crystal, case, functional, remark, result
HfAl2O5 with an amorphous structure, "reaction Hf-O + NH3 → Hf-NH2 + H-O of one molecule with one Hf-O bond, at one 2.12 Å bond picked as typical, with the attacked Hf bonded to 6 O, and the leaving O to 2 Al and 1 Hf at angles of 117° and 132° to the bond, in the product", r2SCAN+rVV10, a learned potential made the glass; other bonds change too; the attacked bond doesn't fully break, Bader charge of the attacked Hf 2.65 e; Bader charge of the leaving O -1.42 e; Bader charge of the molecule's N -1.51 e; Bader charge of the transferred H 0.65 e
Hf2Si2O5N2 with an amorphous structure, "reaction Hf-O + H2 → Hf-H + H-O of one molecule with one Hf-O bond, at one 2.33 Å bond picked as typical, with the attacked Hf bonded to 5 O and 2 N, and the leaving O to 1 Si and 2 Hf at angles of 87° and 108° to the bond, in the product", r2SCAN+rVV10, a learned potential made the glass; other bonds change too; the attacked bond doesn't fully break, Bader charge of the attacked Hf 2.50 e; Bader charge of the leaving O -1.45 e; Bader charge of the molecule's attacking H -0.52 e; Bader charge of the transferred H 0.66 e